DFT results

Compound & Space group & Functional & Remark & Heat of formation [eV per atom] \\
\hline
BeHg3S4 & P-43m & r2SCAN & - & -0.4 \\
Sn3Y5LaN2 & Imm2 & r2SCAN & - & -1.2 \\
Ti2Te2P & R-3m & LDA & doubtful: it includes the strain energy of another functional's geometry & -1.0 \\
CuZr4As & P4/mcc & HSE06 & doubtful: it includes the strain energy of another functional's geometry & -0.5 \\
NiZr6Ge2 & P-62m & r2SCAN & - & -0.6 \\
InGa4P5 & R3m & LDA & doubtful: it includes the strain energy of another functional's geometry & -0.3 \\
Ag3Al2GaS6 & P31m & optB86b-vdW & - & -0.7 \\
BiIn2Cu2Co2Sb & Pm & r2SCAN & - & 0.2 \\